## vanadium iridium germanide (VIrGe) in F$\bar{4}$3m, no. 216
GGA-PBEsol results
remark: without LO-TO splitting
top optical phonon: 235 cm⁻¹

## Pb$_{4}$HgSe$_{2}$Te$_{3}$ in R3m, no. 160
LDA results
remark: without LO-TO splitting
top optical phonon: 135 cm⁻¹

## Ga3AlN4 in R-3m
GGA-PBEsol results
remark: without LO-TO splitting
top optical phonon: 709 cm⁻¹

## HfPtNiAl in F-43m
GGA-PBEsol results
remark: without LO-TO splitting
top optical phonon: 256 cm⁻¹

## Mg-La-Ga compound Mg$_{4}$LaGa$_{3}$ in P4/mmm, no. 123
GGA-PBEsol results
remark: without LO-TO splitting
top optical phonon: 276 cm⁻¹

## sodium bismuth zirconium oxide (NaBiZr$_{2}$O$_{6}$) in R3, no. 146
HSE results
remark: without LO-TO splitting
top optical phonon: 789 cm⁻¹

## cesium silver hafnium fluoride (CsAgHfF$_{6}$) in P312, no. 149
HSE results
remark: without LO-TO splitting
top optical phonon: 576 cm⁻¹

## Ta-Mo-Ir compound TaMoIr$_{2}$ in I$\bar{4}$m2, no. 119, using the TaFeIr$_{2}$ cell parameters
HSE results
remark: without LO-TO splitting
top optical phonon: 220 cm⁻¹

## aluminum hafnium nitride (Al$_{2}$HfN$_{2}$) in R$\bar{3}$m, no. 166
HSE06+D3(BJ) results
remark: without LO-TO splitting
top optical phonon: 553 cm⁻¹

## Sr-Au compound SrAu in R$\bar{3}$m, no. 166
PET-MAD-S 1.6 (machine-learned potential) results
remark: without LO-TO splitting
top optical phonon: 139 cm⁻¹

## CuInAl3GaO8 in R3m
r²SCAN results
remark: without LO-TO splitting
top optical phonon: 781 cm⁻¹

## Ga3Al3P2Sb4 in P3m1, -1.5% uniaxial strain along [11-20]
PET-OMat-S (machine-learned potential) results
remark: without LO-TO splitting
top optical phonon: 405 cm⁻¹

## Sr-Mg-Zn-Ga compound SrMg$_{2}$ZnGa in I4mm, no. 107
PET-OMAD-S (machine-learned potential) results
remark: without LO-TO splitting
top optical phonon: 238 cm⁻¹

## rubidium palladium selenide (Rb$_{2}$Pd$_{3}$Se$_{4}$) in Fmmm, no. 69
GGA-PBEsol results
remark: without LO-TO splitting
top optical phonon: 256 cm⁻¹

## Al3N2P in P3m1, +1.5% shear strain between [0001] and [11-20]
SevenNet-0 (machine-learned potential) results
remark: without LO-TO splitting
top optical phonon: 719 cm⁻¹

## calcium tin oxide (Ca$_{6}$Sn$_{2}$O) in Fm$\bar{3}$m, no. 225
SevenNet-l3i5 (machine-learned potential) results
remark: without LO-TO splitting
top optical phonon: 253 cm⁻¹

## SnGe$_{6}$C in P3m1, no. 156, uniaxial strain ε = +1.5% along [0001]
r²SCAN results
remark: without LO-TO splitting
top optical phonon: 580 cm⁻¹

## Cu-Ag compound Cu$_{2}$Ag$_{3}$ in Immm, no. 71
r²SCAN results
remark: without LO-TO splitting
top optical phonon: 189 cm⁻¹

## Ba$_{2}$LuPO$_{6}$ in Fm$\bar{3}$m, no. 225
r²SCAN results
remark: without LO-TO splitting
top optical phonon: 755 cm⁻¹

## V-W-Ru compound V$_{4}$WRu in Cmmm, no. 65, biaxially strained by -2% in the (001) plane
r²SCAN results
remark: without LO-TO splitting
top optical phonon: 355 cm⁻¹

## Ti3Ag in Pm-3n, -3% biaxial strain in the (001) plane, other dimensions held
PET-OMat-S (machine-learned potential) results
remark: without LO-TO splitting
top optical phonon: 310 cm⁻¹

## Nb-Pt compound NbPt$_{2}$ in Immm, no. 71, biaxially strained by +1.6% in the (001) plane
HSE results
remark: without LO-TO splitting
top optical phonon: 184 cm⁻¹

## lanthanum lutetium sulfide (LaLuS$_{3}$) in Pnma, no. 62
MACE-MPA-0 (machine-learned potential) results
remark: without LO-TO splitting
top optical phonon: 345 cm⁻¹

## ordered Hf$_{0.5}$Zr$_{0.5}$TiAs in I4mm, no. 107
GGA-PBEsol results
remark: without LO-TO splitting
top optical phonon: 358 cm⁻¹